Simulation summary

NiMnRh4Se12 (space group P-1) by GGA-PBEsol → mean distance from Mn to its 6 nearest neighbours 2.374 Å